monoclinic zirconium(IV) oxide (P2_1/c), Si_Zr–C_O pair, charge +1, spin 1/2, on the O site with 4 Zr at a mean 2.21 Å, about C1 symmetry, nucleus: Zr with 7 O at 2.02 to 2.41 Å, 3.39 Å from the atom with the most spin
functional: DD-PBE0 on HSE06 geometries
remark: this charge is never the stable one; the isotropic part lacks core polarization
⁹¹Zr anisotropic hyperfine coupling constant b (A∥ = a + 2b): -1.72 MHz

HfZrO4 (hafnium zirconate) (Pc), F_O–Al_Hf pair, polar orthorhombic phase, Hf and Zr in alternate (001) planes, charge -1, spin 1/2, on the O site with 2 Hf and 1 Zr at a mean 2.11 Å, about C1 symmetry, nucleus: Zr with 6 O at 2.05 to 2.25 Å and 1 F at 2.56 Å, with the most spin
functional: PBEsol on HSE06 geometries
remark: hardly checked against measurements for such a metal; the orbital term is left out, and may be large; the isotropic part lacks core polarization
⁹¹Zr anisotropic hyperfine coupling constant b (A∥ = a + 2b): -14.0 MHz